LAK on r2SCAN geometries gives an O atom (bonded to 3 In at 2.04 to 2.17 Å) (the lower in coupling of 2 such) in amorphous In2O3 (defect-free, quenched sample 7) (remark: such values missed their lab check; a learned potential made the glass) a ¹⁷O quadrupolar coupling constant C_Q of 4.40 MHz.
optB88-vdW on rev-vdW-DF2 geometries predicts that an ordered monolayer of the carboxylic acid C12H24O3 (R-COOH → RCOO* + ½ H2, R = 11-hydroxyundecyl) on pristine (110) facet of W (remark: this kind of calculation missed its lab check; at one density or more, a carboxylate has bent over, and binds through its carbon too) has a surface density that minimises the energy per adsorbed molecule (3.54, 4.04 and 4.72 compared) of 3.54 molecules/nm².
r2SCAN+rVV10 gives polar orthorhombic (Pca21) HfO$_2$ with Ti on 12.5% of the cation sites ((111) film at +2% biaxial strain, one quasi-random Hf28Ti4O64 cell, uniform polarization reversal with oxygen crossing the cation planes, through Pbcm) (remark: this method missed its lab check; real films switch at far lower fields) an E$_c$,int from the path's maximum slope, forward direction of 15.0 MV/cm and a theoretical intrinsic coercivity from the steepest slope of the polarization-reversal path, backward of 16.1 MV/cm.
r2SCAN+rVV10 gives an O atom (in C7H12NOZr; bonded to H and Zr, and to Hf of the surface) of the adsorbed product of the step O-Zr(C5H5)(NMe2)2* + H2O → O-Zr(C5H5)(NMe2)(OH)* + HNMe2 (earlier: ZrCp(NMe2)3 binds at O-H and loses NMe2 as HNMe2) on hydroxyl-covered monoclinic HfO$_2$($\bar{1}$11) with OH densities of 2.3 nm⁻² (terminal) and 2.3 nm⁻² (bridging) (coverage 0.76 per nm²) (remark: the product may have lower forms) a d_O-H of 0.96 Å, a d_O-Zr of 2.13 Å, an O(adsorbate)-Hf(surface) bond distance of 2.16 Å and a Δz above the uppermost heavy atom of the adsorbate-free surface of 0.5 Å.
PBEsol ΔSCF on r2SCAN geometries predicts that an Al substitutional on Zn (AlZn) in ZnSe (charge +1, atom: Se with 1 Al at 2.41 Å and 3 Zn at 2.51 Å, 2.4 Å from the defect) (remark: such values missed their lab check, which had only other elements) has a Se 3d core-level shift relative to the perfect crystal of 0.63 eV.
DFT (r2SCAN) gives an O atom (bonded to 1 In, 1 Ga and 2 Zn; 2.87 Å from the defect) at an O vacancy (charge 0; the missing O was bonded to 1 In, 1 Ga and 2 Zn; nearest metals Ga at 1.7 Å, Zn at 2.0 Å, In at 2.4 Å, Zn at 2.5 Å and Ga at 3.2 Å) in amorphous In-Ga-Zn oxide (In:Ga:Zn = 3:2:1) (remark: not checked against measurements; a learned potential made the glass; with the core hole its sign may differ) an initial-state O 1s core-level shift (CLS) from the mean O binding energy in the defect-free film of -0.38 eV and a defect-induced initial-state shift in the O 1s binding energy of the same atom of 0.19 eV.
optB88-vdW on rev-vdW-DF2 geometries predicts that an ordered monolayer of the carboxylic acid C12H24O2 (R-COOH → RCOO* + ½ H2, R = undecyl) on pristine (111) facet of Ni (5.5 molecules per nm², 2 per cell) (remark: not checked against measurements; uncertain by about 0.2 μB) has an adsorption-induced change in the spin magnetic moment of the ferromagnetic slab of 0.1 μB per molecule.
binary-encounter-Bethe (BEB) theory on G0W0 levels//ωB97X-D3(BJ) predicts that gaseous As(OH)3 (name: trihydroxyarsine) (remark: not checked against measurements) has a total electron impact ionisation cross-section at 100 eV of 9.30 Å², a total electron impact ionisation cross-section at 200 eV of 7.78 Å², a total electron impact ionisation cross-section at 500 eV of 4.77 Å² and a total electron impact ionisation cross-section at 1000 eV of 2.94 Å².
r2SCAN ΔSCF on r2SCAN+rVV10 geometries gives a surface Ti atom (bonded to 5 O and H; 0.8 Å below the adsorbate-free surface's top heavy atom) beside intact adsorbed SiH3(NiPr2) on clean anatase-TiO$_2$(101) slab (coverage 0.86 per nm²) (remark: its lab check passed, but had no case like this; less sure for a transition metal in a compound) an initial-state Ti 2p3/2 chemical shift referenced to the substrate signal of -0.32 eV.
DD-PBE0 on HSE06 geometries predicts that a Cu substitutional on Si (CuSi) in 3C-SiC (F$\bar{4}$3m, #216) (3C polytype, charge +1, spin 1, about C3v symmetry, nucleus: Si with 4 C at 1.87 to 1.89 Å, 3.11 Å from the atom with the most spin, mean of 6 alike) has a Voronoi spin population of the atom of 0.012 electrons.
harmonic transition-state theory on rev-vdW-DF2 gives the reaction CO2* → CO* + O* on Ir(211) precovered with 9.1 O per nm² (1.09 nm² cell) (remark: this method missed its lab check on clean surfaces' barriers; the layer has a lower arrangement that the search missed; the layer rearranges into a higher form than its reference, and a lower one may exist; the search may have missed a lower arrangement of the layer) a log10(k$_f$/s⁻¹) at 200 °C of -2.5, a log10(k$_f$/s⁻¹) at 300 °C of -0.3, a log10(k$_f$/s⁻¹) at 400 °C of 1.2 and a log10 of the reactive sticking probability at 300 °C, assuming no blocking by the layer of -12.2.
LAK on r2SCAN geometries predicts that a Zn atom (bonded to 4 O; 3.43 Å from the defect) at interstitial H (charge -1; as H on metal; nearest metals Zn at 1.8 Å, In at 2.0 Å, Zn at 2.6 Å, Ga at 2.8 Å and Ga at 2.9 Å) in a-InGaZnO (In:Ga:Zn = 1:3:2) (remark: such values missed their lab check; a learned potential made the glass; usually not the lowest form at this charge) has a ⁶⁷Zn quadrupole coupling constant (C_Q) of 17.0 MHz.